Fm-3m PtSn2(110) on Ia-3 Gd2O3(110)
functional: r²SCAN+rVV10 with HSE06 band edges
remark: this method failed a lab check: a barrier's change between two metals on one substrate; 4f levels left out
Schottky barrier to the conduction band: 2.37 eV
Schottky barrier to the valence band: 3.03 eV

fcc rhodium (100)/tetragonal Ba$_4$As$_2$O (001)
functional: r²SCAN+rVV10 with HSE06 band edges
remark: this method failed a lab check: a barrier's change between two metals on one substrate
Schottky barrier to the conduction band: 0.110 eV
Schottky barrier to the valence band: 1.02 eV

tetragonal Ir$_3$Si (001)/tetragonal calcium hydride chloride (001)
functional: r²SCAN+rVV10 with HSE06 band edges
remark: this method failed a lab check: a barrier's change between two metals on one substrate
Schottky barrier to the conduction band: 2.20 eV
Schottky barrier to the valence band: 2.73 eV

A15 Nb$_3$Au (100)/orthorhombic antimony selenide (100)
functional: r²SCAN+rVV10 with HSE06 band edges
remark: this method failed a lab check: a barrier's change between two metals on one substrate
Schottky barrier to the conduction band: 0.659 eV
Schottky barrier to the valence band: 0.682 eV